Computed values

Task: estimate the PBEsol at r2SCAN's lattice result for a vacancy of As next to interstitial H in zinc-blende AlAs in F-43m (charge +2, C3v symmetry).
Answer: H-Al bond distance at the defect in the 64-site cell with one k-point 1.693 angstrom